Computed values

r²SCAN predicts that interstitial H near the interface of SiO2 on relaxed Si0.25Ge0.75(001) (1.5 Å into the amorphous SiO2 from interface 2, bonded to 1 O at charge +1, bonded to 1 Si at charge -1) (remark: one site in one model; the H stays a proton, with its electrons on the stack's own atoms; the same calculation in HSE06 missed its lab check) has an energy of the +1/0 transition level relative to the valence-band edge of Si$_{0.25}$Ge$_{0.75}$ of 0.06 eV.